formula  symmetry  theory  remark  density of states N(E) averaged over approximately EF ± 0.4 eV [states/eV per atom]
MoNb2S8Ti  Imm2  LDA  -  0.662
In6AsS4  Cmcm  r²SCAN  doubtful: it relaxed to a cell whose proportions differ from the given one's by over 8%  0.222